DFT (r2SCAN) gives the LaAgO2(11-20) surface (space group P63/mmc) (9.6 Å thick layer) (remark: doubtful: it includes the strain energy of another functional's geometry) a surface energy per unit area of 0.8 J m-2.

DFT (r2SCAN) gives the PdSn(100) surface (space group Pnma) (12.2 Å thick layer) a surface energy per unit area of 1.3 J m-2.

DFT (PBEsol) predicts that the CoSe(10-10) surface (space group P63/mmc) (9.2 Å thick layer) has a surface energy per unit area of 0.7 J m-2.

DFT (PBE) predicts that the TiTa3NbC5(010) surface (space group Imm2) (8.9 Å thick layer) has a surface energy per unit area of 1.5 J m-2.

PET-MAD-S 1.6 (machine-learned potential) predicts that the MnP-type MoAs(010) surface (10.1 Å thick layer) has a surface energy per unit area of 1.7 J m-2.

DFT (LDA) gives the Ru2Al3(001) surface (space group I4/mmm) (7.2 Å thick layer) (remark: doubtful: it includes the strain energy of another functional's geometry) a surface energy per unit area of 1.6 J m-2.

PET-OMat-S (machine-learned potential) predicts that the P2-NaCoO2(11-20) surface (space group P63/mmc) (7.3 Å thick layer) has a surface energy per unit area of 1.0 J m-2.

SevenNet-0+D3(BJ) (machine-learned potential) gives the InAlO3(100) surface (space group C2/m) (18.9 Å thick layer) a surface energy per unit area of 0.7 J m-2.

PET-OMat-S (machine-learned potential) predicts that the (010) surface of Zr4CN3 (space group C2/m) (8.1 Å film) has a surface energy per unit area of 2.5 J m-2.

DFT (r2SCAN) predicts that the NiAg3(111) surface (space group Pm-3m) (9.0 Å thick layer) (remark: doubtful: it includes the strain energy of another functional's geometry) has a surface energy per unit area of 1.1 J m-2.

DFT (r2SCAN) gives the RhPtAl2(110) surface (space group P4/mmm) (8.8 Å thick layer) (remark: doubtful: it includes the strain energy of another functional's geometry) a surface energy per unit area of 1.3 J m-2.

DFT (PBE) predicts that the Co3Ge2(11-20) surface (space group P-6m2) (7.7 Å thick layer) (remark: doubtful: it includes the strain energy of another functional's geometry) has a surface energy per unit area of 1.4 J m-2.

DFT (PBE) gives the (010) surface of TaNb2N3 (space group Cm) (4.4 Å film) (remark: doubtful: it includes the strain energy of another functional's geometry) a surface energy per unit area of 3.1 J m-2.

DFT (r2SCAN) gives the TlAlPAs(11-20) surface (space group P3m1) (6.2 Å thick layer) a surface energy per unit area of 0.5 J m-2.

DFT (PBE) gives the Mg3Ru2(001) surface (space group P4132) (6.9 Å thick layer) (remark: doubtful: it includes the strain energy of another functional's geometry) a surface energy per unit area of 1.5 J m-2.

When Ag (Fm-3m) is measured, the mean surface energy is 1.1 J/m². revPBE predicts that the Ag(0001) surface (space group R-3m) (7.0 Å thick layer) (remark: doubtful: it includes the strain energy of another functional's geometry) has a surface energy per unit area of 0.6 J m-2.